Calculated properties

NiSi₂ (Fm3̄m), neutral Vac_{Si}, μ_Si taken from the elemental phase by r²SCAN+rVV10 on rescaled r²SCAN geometries (remark: not checked against measurements) -> E_form 0.32 eV